Formula  Symmetry  Theory  Reciprocal of the direction-averaged inverse hole effective mass [m_e]
ordered ZnS₀.₂₅Se₀.₂₅Te₀.₅  I4̄2m  LDA  0.217